At the r²SCAN+rVV10 level, the etch step *RuO2 + *O → RuO3(g) (the Ru is an adatom, and takes O from the terrace) on Ru(0001) with 1.0 O/nm² on the terrace (cell area 1.01 nm²) (remark: not checked against measurements) shows an overall reaction energy to the desorbed products of 6.19 eV, a reaction energy to the adsorbed products, before desorption of 1.16 eV, a ΔE_des of the gaseous product of 5.03 eV, a ΔE_r to the lowest-energy adsorbed product found of 0.69 eV and a product desorption energy from the most stable adsorption geometry found of 5.50 eV.
According to rev-vdW-DF2, Rh(c-CH₂CHCHCHCHCH)* → Rh* + c-CH₂CHCHCHCHCH* on Rh(211) (remark: this method puts whole depositions too far uphill) has a reaction energy E_rxn, non-interacting separate adsorbates of 0.07 eV.